{"formula": "CoSi2", "sg": "Fm-3m, No. 225", "case": "fluorite-type structure, under a constant hydrostatic pressure of 8 GPa, in tension along [100], other stresses relaxed, stress and strain counted from the hydrostatic state", "xc": "r²SCAN", "remark": "run without spin, though a magnetic state lies lower at the highest stress; past the first instability in r2SCAN", "frequency of the softest non-translational phonon mode in a small supercell under 15% tensile strain (negative values denote imaginary modes) [THz]": -1.89, "frequency of the softest non-translational phonon mode in a small supercell under 17.5% tensile strain (negative values denote imaginary modes) [THz]": -2.32, "frequency of the softest non-translational phonon mode in a small supercell under 20% tensile strain (negative values denote imaginary modes) [THz]": -2.91, "frequency of the softest non-translational phonon mode in a small supercell under 32.5% tensile strain (negative values denote imaginary modes) [THz]": -1.47, "frequency of the softest non-translational phonon mode in a small supercell under 50% tensile strain (negative values denote imaginary modes) [THz]": -5.43}
{"formula": "a-Si3N4 slab terminated by NH2 (4.3 nm⁻²) and NH (4.3 nm⁻²)", "case": "reaction [C2H3O2]* + HfCp2Cl2 → Cl* + [C2H3O2]Hf(C5H5)2Cl (HfCp2Cl2 = dichlorobis(cyclopentadienyl)hafnium) at a full inhibitor layer of acetic acid (bound by AcOH + NH2* → C2H3O2* + NH3; 4.3 per nm²), less one molecule per cell,, 1.16 nm² cell, gas at 10 Pa", "xc": "transition-state theory on optB88-vdW//r²SCAN+rVV10", "remark": "not checked against measurements; its edge-sharing tetrahedra may be unusually reactive; one patch of a glass that a learned potential made; the slab has a lower form; with estimated vibrations", "log10 of the net rate per site in s⁻¹ at 150 °C, ignoring competing reactions": -18.5, "log10 of the net rate per site in s⁻¹ at 250 °C, ignoring competing reactions": -15.2, "log10 of the net rate per site in s⁻¹ at 350 °C, ignoring competing reactions": -13.1}
{"formula": "the gas-phase reaction InCl(OiPr)2 → In(OiPr)2 + Cl", "xc": "a collision-limit estimate on CCSD(T)//PBE0-D3(BJ)", "remark": "not checked against measurements", "upper-limit estimate of log10(k∞ / s⁻¹) at T = 200 °C": -24.0, "upper-limit estimate of log10(k∞ / s⁻¹) at T = 300 °C": -16.8, "upper-limit estimate of log10(k∞ / s⁻¹) at T = 400 °C": -11.8}
{"formula": "gaseous GaF3(CO)", "case": "name: carbonyltrifluorogallium", "xc": "B2GP-PLYP-D3(BJ)//ωB97X-D3(BJ)", "remark": "not checked against measurements; DFT may falsely share the charge between the ion's pieces", "first adiabatic ionization energy (cation fragmented but still loosely held together) [eV]": 12.43}
{"formula": "gaseous Ni(CO)2(NCMe)", "case": "name: (acetonitrile)dicarbonylnickel", "xc": "binary-encounter-Bethe (BEB) theory on Hartree-Fock orbitals with an ωB97M-V threshold", "remark": "not checked against measurements; its ionization threshold is unsure; Hartree-Fock's electronic state may differ from DFT's", "⟨σ_ion v⟩ for Maxwellian electrons at kT_e = 2 eV [m³/s]": 4.7e-16, "⟨σ_ion v⟩ for Maxwellian electrons at kT_e = 3 eV [m³/s]": 2.6e-15, "⟨σ_ion v⟩ for Maxwellian electrons at kT_e = 5 eV [m³/s]": 1.5e-14, "⟨σ_ion v⟩ for Maxwellian electrons at kT_e = 10 eV [m³/s]": 8e-14}
{"formula": "isolated neutral Si–Sc atom pair", "case": "lowest electronic state found, classical scattering by the repulsive part of the potential, by centre-of-mass energy", "xc": "scalar-relativistic MP2", "remark": "not checked against measurements", "momentum transfer cross-section σmt at a collision energy of 100 eV [Å²]": 3.25, "momentum transfer cross-section σmt at a collision energy of 300 eV [Å²]": 1.85, "momentum transfer cross-section σmt at a collision energy of 1000 eV [Å²]": 0.799, "momentum transfer cross-section σmt at a collision energy of 3000 eV [Å²]": 0.352}
{"formula": "N dangling bond (backed by two Si) near the interface of nitrided SiO2 on Si0.75Ge0.25(110) strained to Si", "case": "0.3 Å into the amorphous SiO2 from interface 2, total charge +1, reaction: N-H + H in a bond of the channel → bare N + H2", "xc": "HISS", "remark": "one path at one site in one model; the atom ends bonded to another, not bare; not checked against measurements", "ΔE_rxn [eV]": 0.70}
{"formula": "bare α-Al2O3(0001)", "case": "etch step HBr(g) → Br (on 1 Al) + H (on 1 O) (HBr splitting its H-Br bond, starting over Al and O), 1.37 nm² cell", "xc": "RPBE//r²SCAN+rVV10", "remark": "not checked against measurements", "reaction energy with the separated reactants as the zero of energy [eV]": -1.62, "relative energy of the most energetically favourable product found for the same dissociation (separated reactants taken as zero, bonding possibly unlike that in the equation) [eV]": -1.79}
{"formula": "V", "sg": "Im-3m, No. 229", "case": "hydrogen in an interstitial position, under 1 bar of H2, if no compound forms", "xc": "r²SCAN+rVV10 on rescaled r²SCAN geometries", "remark": "run without spin, though r2SCAN would give the crystal moments; beyond the dilute limit, so only a formal value", "base-10 logarithm of the solid solubility of hydrogen at 100 °C in atoms per matrix atom": 3.1, "base-10 logarithm of the solid solubility of hydrogen at 400 °C in atoms per matrix atom": 0.4, "base-10 logarithm of the solid solubility of hydrogen at 800 °C in atoms per matrix atom": -0.8}
{"formula": "anatase TiO2", "case": "rhodium at the titanium position, with the pure elements as reservoirs", "xc": "r²SCAN with HSE06 band edges", "remark": "not checked against measurements", "E_form (EF at midgap) [eV]": 8.53, "energetically most favorable charge state, Fermi level halfway between VBM and CBM [e]": 0.00}
{"formula": "reaction Ru(cyclo[C(C(CH3)2)CHCHC(CH3)CHCH])(tmm)* → Ru(tmm)* + cyclo[C(C(CH3)2)CHCHC(CH3)CHCH]* on Ru(0001)", "case": "tmm: trimethylenemethane", "xc": "optB88-vdW//rev-vdW-DF2", "remark": "the same calculation in rev-vdW-DF2 missed its lab check", "intrinsic activation energy of the surface step, from the adsorbed reactant [eV]": 0.80}
{"formula": "adsorption structure of SiH4 on bare, non-hydroxylated α-MoO3(010)", "case": "coverage 0.77 per nm², intact", "xc": "HSE06-D3//r²SCAN+rVV10", "remark": "not checked against measurements; at best metastable, as a reacted form is lower in r2SCAN+rVV10", "E_ads (negative for stable adsorption) [eV]": -0.23}
{"formula": "HF2⁻-induced splitting of the Si–N bond of the water-solvated silicon nitride cluster SiF3-N(SiH3)2", "case": "3 further explicit waters, etchant at 1 mol/L, associative path", "xc": "LC-ωPBE-D3(BJ)/SMD//B3LYP-D4", "remark": "this method missed its lab check; ωB97M-V's Si-N barriers are far below those from measured etch rates", "activation free energy at 25 °C (largest rise from the reactants or any earlier minimum) [kJ mol⁻¹]": 33.4, "log10(k_Eyring/s⁻¹) per bond at 25 °C with 1 mol/L etchant": 6.9}
{"formula": "amorphous SiO2 film surface with an areal OH density of 4.1/nm²", "case": "reaction O-H* + SiMe2(C2H4CF3)(NMe2) → O-SiMe2(C2H4CF3)* + HNMe2 (SiMe2(C2H4CF3)(NMe2) = (dimethylamino)dimethyl(3,3,3-trifluoropropyl)silane), 1.45 nm² cell", "xc": "ωB97M-V//r²SCAN+rVV10", "remark": "not checked against measurements; one patch of a glass that a learned potential made; the slab has a lower form", "ΔE_rxn (separated reactants → adsorbed products) [eV]": -1.65, "ΔE, separated reactants → separated products [eV]": -1.16, "desorption energy E_des of the gas-phase product [eV]": 0.48}
{"formula": "amorphous InZnO_x (In/Zn = 1/2)", "case": "O atom (of a hydroxyl; neighbours Zn at 2.04 Å (which has 4 O), In at 2.17 Å (6 O), In at 2.24 Å (5 O); H at 0.979 Å; 0.98 Å from the defect) at interstitial H (charge +1; as a hydroxyl; nearest metals Zn at 2.5 Å, In at 2.5 Å, In at 2.7 Å, In at 2.7 Å and In at 2.8 Å)", "xc": "r²SCAN ΔSCF", "remark": "a learned potential made the glass; without the cell's charged background, about 0.2 eV higher per unit of positive charge", "ΔBE(O 1s) relative to the O mean in the defect-free film [eV]": 1.81}
{"formula": "non-crystalline InGaZnO4 formed by cooling at 3 kelvin per picosecond", "case": "Ga atom (neighbours O at 1.78, 1.81, 1.86 and 2.00 Å; nearest metal Ga at 2.76 Å; 3.74 Å from the defect) at an O vacancy (charge +2; the missing O was bonded to 2 In, 1 Ga and 1 Zn; nearest metals Zn at 2.0 Å, In at 2.4 Å, Ga at 2.6 Å, In at 2.8 Å and Zn at 3.2 Å)", "xc": "r²SCAN ΔSCF", "remark": "not checked against measurements; a learned potential made the glass; without the cell's charged background, about 0.2 eV higher per unit of positive charge", "ΔBE(Ga 2p) relative to the Ga mean in the defect-free film [eV]": 0.36}